{"formula": "Mg₂Al₃Ge", "sg": "R3̄m, No. 166", "xc": "DFT-r2SCAN", "L* (CIELAB colour)": 92, "a* (CIELAB colour)": 0.00, "b* value": 0.00, "CIELAB chroma C*": 0.00}
{"formula": "Lu(OH)Se", "sg": "P21/m", "xc": "r2SCAN+SOC", "valence-band spin splitting [meV]": 0.00, "spin-splitting parameter α of the valence band [eV Å]": 0.00, "magnitude of the conduction-band spin splitting [meV]": 0.00, "spin-splitting coefficient α for conduction electrons [eV Å]": 0.00}
{"formula": "BaCa₂LaIr", "sg": "P4/mmm, No. 123", "xc": "DFT-r2SCAN", "ρλ product along the least favorable axis [×10⁻¹⁶ Ω m²]": 25.3}
{"formula": "Zn2MnTe3", "sg": "Cc", "xc": "r2SCAN+rVV10 shifted to the HSE06 gap", "theoretical energy difference ΔE (absorption onset minus band gap) [eV]": 0.10, "direct optical absorption onset E_onset at 10 μm⁻¹ [eV]": 3.02, "α_direct at λ = 589 nm [per μm]": 0.00, "maximum theoretical PV efficiency for a 0.5-micrometer-thick absorber (direct absorption only) [%]": 7.2}
{"formula": "Cs₂RbLuCl₆", "sg": "Fm3̄m, No. 225", "xc": "r2SCAN+rVV10", "average Cs Bader charge [e]": 0.91, "average Rb Bader charge [e]": 0.84, "average Lu Bader charge [e]": 2.13, "average Cl Bader charge [e]": -0.80}
{"formula": "LaAgIn₃", "sg": "I4mm, No. 107", "xc": "DFT-r2SCAN", "intraband plasma frequency [eV]": 3.62, "vF,rms [×10⁵ m/s]": 7.33, "ρλ [×10⁻¹⁶ Ω m²]": 30.8, "ħω_p,min [eV]": 2.02, "largest intraband plasma frequency [eV]": 4.19, "best-axis ρλ [×10⁻¹⁶ Ω m²]": 23.9}
{"formula": "Ti₃Co₂Pd₂As₄", "sg": "Pm, No. 6", "xc": "DFT-r2SCAN", "average volume per atom [Å³ per atom]": 15.5}
{"formula": "Zr₄MnNiP₂", "sg": "Pm, No. 6", "xc": "DFT-r2SCAN", "Bader volume averaged over Zr sites [Å3]": 15.1, "Bader volume averaged over Mn sites [Å3]": 18.3, "Bader volume averaged over Ni sites [Å3]": 17.6, "Bader volume averaged over P sites [Å3]": 20.6}